Within ωB97M-V//PBE0-D3(BJ), the gas-phase reaction GaMe2Cl → GaMe2 + Cl (remark: not checked against measurements) is found to have a bond dissociation enthalpy at 298 K of 458.7 kJ/mol, a Gibbs energy of reaction at 298 K and 1 bar of 419 kJ/mol, a Gibbs energy of reaction at 500 K and 1 bar of 392 kJ/mol and a Gibbs energy of reaction at 700 K and 1 bar of 365 kJ/mol.

the gas-phase reaction PtF3 → PtF2 + F was studied in PBE0-D3(BJ) (remark: not checked against measurements; spin-orbit coupling is treated only roughly), where its bond dissociation enthalpy at 298 K equals 218.8 kJ/mol and its reaction entropy at 298 K and 1 bar equals 101 J/(mol K).

Within ωB97M(2)//PBE0-D3(BJ), the gas-phase reaction GeCl3(OiPr) → GeCl3 + OiPr (remark: not checked against measurements) is found to have a bond dissociation enthalpy at 298 K of 377.0 kJ/mol.

Within r2SCAN-D4//PBE0-D3(BJ), the gas-phase reaction CuH → Cu + H (remark: not checked against measurements) is found to have a bond dissociation enthalpy at 298 K of 278.2 kJ/mol.

Within ωB97M(2)//PBE0-D3(BJ), the gas-phase reaction Te(iPr)2 → Te(iPr) + iPr is found to have a bond dissociation enthalpy at 298 K of 216.0 kJ/mol.

the gas-phase reaction GeH3(CF3) → GeH2(CF3) + H was studied in r2SCAN-D4//PBE0-D3(BJ), where its bond dissociation enthalpy at 298 K equals 346.3 kJ/mol.

Within PBE0-D3(BJ), the gas-phase reaction SbMe2 → SbMe + Me is found to have a bond dissociation enthalpy at 298 K of 222.4 kJ/mol and a reaction entropy at 298 K and 1 bar of 137 J/(mol K).

the gas-phase reaction SnF4(OMe2) → SnF4 + Me2O was studied in CCSD(T)//PBE0-D3(BJ) (remark: not checked against measurements), where its bond dissociation enthalpy at 298 K equals 89.3 kJ/mol.

Within ωB97M(2)//PBE0-D3(BJ), the gas-phase reaction Zr(NMe2)3(acac) → Zr(NMe2)3 + acac (acac: acetylacetonato) (remark: not checked against measurements) is found to have a bond dissociation enthalpy at 298 K of 511.8 kJ/mol.

the gas-phase reaction Hf(NEtMe)(OMe)3 → Hf(OMe)3 + NEtMe was studied in CCSD(T)//PBE0-D3(BJ) (remark: not checked against measurements), where its bond dissociation enthalpy at 298 K equals 380.7 kJ/mol.

Within r2SCAN-D4//PBE0-D3(BJ), the gas-phase reaction Ta(NEt)(OtBu)3 → Ta(NEt)(OtBu)2 + OtBu (remark: not checked against measurements) is found to have a bond dissociation enthalpy at 298 K of 471.4 kJ/mol.

Within PBE0-D3(BJ), the gas-phase reaction Ru(PhEt)(chd) → Ru(chd) + PhEt (PhEt: ethylbenzene, chd: 1,3-cyclohexadiene) (remark: not checked against measurements) is found to have a bond dissociation enthalpy at 298 K of 305.6 kJ/mol and a reaction entropy at 298 K and 1 bar of 197 J/(mol K).

the gas-phase reaction SiH3(hmds) → SiH3 + hmds (hmds: bis(trimethylsilyl)amido) was studied in CCSD(T)//PBE0-D3(BJ) (remark: not checked against measurements), where its bond dissociation enthalpy at 298 K equals 450.7 kJ/mol.

the gas-phase reaction Zn(hmds)2 → Zn(hmds) + hmds (hmds: bis(trimethylsilyl)amido) was studied in PBE0-D3(BJ) (remark: not checked against measurements), where its bond dissociation enthalpy at 298 K equals 391.5 kJ/mol and its reaction entropy at 298 K and 1 bar equals 219 J/(mol K).

the gas-phase reaction Zr(NMe2)3(OiPr) → Zr(NMe2)3 + OiPr was studied in PBE0-D3(BJ) (remark: not checked against measurements), where its bond dissociation enthalpy at 298 K equals 469.4 kJ/mol and its reaction entropy at 298 K and 1 bar equals 169 J/(mol K).

the gas-phase reaction GaMe3(CO) → GaMe3 + CO was studied in CCSD(T)//PBE0-D3(BJ), where its bond dissociation enthalpy at 298 K equals 15.7 kJ/mol.